Calculated properties

Formula & Case & Functional & Remark & log₁₀ of the net reaction rate per surface site (s⁻¹) at 150 °C, side reactions ignored & log₁₀ of the net reaction rate per surface site (s⁻¹) at 250 °C, side reactions ignored & log₁₀ of the net reaction rate per surface site (s⁻¹) at 350 °C, side reactions ignored \\
\hline
amorphous SiO₂ with 4.1 OH/nm² & reaction O-H* + HfCpCl3 → O-Hf(C5H5)Cl2* + HCl (HfCpCl3 = trichloro(cyclopentadienyl)hafnium) at a full inhibitor layer of bis(dimethylamino)dimethylsilane (bound by SiMe2(NMe2)2 + H* → SiC4H12N* + C2H7N; 2.1 per nm²), less one molecule per cell,, at a gas pressure of 10 Pa, in a 1.45 nm² simulation cell & transition-state theory on HSE06-D3(BJ)//r2SCAN+rVV10 & not checked against measurements; one patch of a glass that a learned potential made; the reference layer relaxed to a lower form; the slab has a lower form; with estimated vibrations & 0.6 & 0.2 & 0.0 \\